Computed values

formula, functional, shortest O–Rh bond length between adsorbate and surface [Å], shortest C–Rh bond length between adsorbate and surface [Å], intra-adsorbate O–C bond length [Å], maximum C-C bond length within the adsorbate [Å]
C(O)CCHCHCHCCHCH ring adsorbed on Rh(100), rev-vdW-DF2, 2.14, 1.99, 1.36, 1.48